With r²SCAN, we obtain for hexagonal Ca-Ag-Bi compound CaAgBi (#194) a D_calc of 7.23 g/cm3, a cohesive energy of the solid of 3.02 eV per atom and a DOS at E_F of 0.03 per eV per atom.